Crystal; Functional; Remark; Index of refraction (n) for 633 nm light
melt-quenched amorphous In2O3-Ga2O3-ZnO (molar ratio 29.5:25.6:45); r2SCAN with HSE06's shift; a learned potential made the glass; 2.042
amorphous In70Zn20Sn10 oxide; r2SCAN with HSE06's shift; a learned potential made the glass; 2.149
melt-quenched amorphous Al0.7Si0.14Hf0.09La0.07O1.26N0.24; r2SCAN with HSE06's shift; a learned potential made the glass; 1.806
amorphous In71Sn29 oxide; r2SCAN with HSE06's shift; a learned potential made the glass; 2.122
melt-quenched amorphous ZnO–Ga2O3–SnO2 (49.4 mol% ZnO, 17.6 mol% Ga2O3, 32.9 mol% SnO2); r2SCAN with HSE06's shift; a learned potential made the glass; 2.015
melt-quenched amorphous SnO2-In2O3-Ga2O3 (molar ratio 55.1:26.1:18.8); r2SCAN with HSE06's shift; a learned potential made the glass; 2.047
melt-quenched amorphous ZnO–HfO2–Ga2O3 (55.6 mol% ZnO, 33.3 mol% HfO2, 11.1 mol% Ga2O3); r2SCAN with HSE06's shift; a learned potential made the glass; 1.989
melt-quenched amorphous In2O3–MgO (75.4 mol% In2O3, 24.6 mol% MgO); r2SCAN with HSE06's shift; a learned potential made the glass; 2.113
melt-quenched amorphous In2O3–MgO–ZnO–SnO2 (42.9 mol% In2O3, 31.4 mol% MgO, 15.7 mol% ZnO, 10 mol% SnO2); r2SCAN with HSE06's shift; a learned potential made the glass; 2.052
melt-quenched amorphous In2O3–Ga2O3–Al2O3 (57 mol% In2O3, 33 mol% Ga2O3, 10 mol% Al2O3); r2SCAN with HSE06's shift; a learned potential made the glass; 2.011
melt-quenched amorphous In2O3–Ga2O3–SnO2–ZnO (37.1 mol% In2O3, 14.4 mol% Ga2O3, 27.3 mol% SnO2, 21.2 mol% ZnO); r2SCAN with HSE06's shift; a learned potential made the glass; 2.084
melt-quenched amorphous In2O3-Ga2O3-SnO2 (molar ratio 61.9:15:23); r2SCAN with HSE06's shift; a learned potential made the glass; 2.087
amorphous Si89La11 oxide; r2SCAN with HSE06's shift; a learned potential made the glass; 1.546
melt-quenched amorphous In2O3–SnO2–Al2O3 (34.1 mol% In2O3, 48.5 mol% SnO2, 17.4 mol% Al2O3); r2SCAN with HSE06's shift; a learned potential made the glass; 2.008
melt-quenched amorphous ZnO–Al2O3–SnO2 (72.9 mol% ZnO, 10.5 mol% Al2O3, 16.6 mol% SnO2); r2SCAN with HSE06's shift; a learned potential made the glass; 1.975
melt-quenched amorphous Si0.41B0.24Al0.18La0.17O1.28N0.28; r2SCAN with HSE06's shift; a learned potential made the glass; 1.716
amorphous Ga45In45Zn10 oxide; r2SCAN with HSE06's shift; a learned potential made the glass; 2.033
amorphous Sn66Al25In9 oxide; r2SCAN with HSE06's shift; a learned potential made the glass; 1.987
amorphous Zn75Sn25 oxide; r2SCAN with HSE06's shift; a learned potential made the glass; 2.077
melt-quenched amorphous In2O3-SnO2-ZnO (molar ratio 33.3:38.7:28); r2SCAN with HSE06's shift; a learned potential made the glass; 2.132
amorphous Zn80Al15In5 oxide; r2SCAN with HSE06's shift; a learned potential made the glass; 1.973
melt-quenched amorphous ZnO–MgO (76 mol% ZnO, 24 mol% MgO); r2SCAN with HSE06's shift; a learned potential made the glass; 1.967
melt-quenched amorphous Si0.75La0.25O0.46N0.94; r2SCAN with HSE06's shift; a learned potential made the glass; 2.046
amorphous In54Sn24Hf17Al5 oxide; r2SCAN with HSE06's shift; a learned potential made the glass; 2.063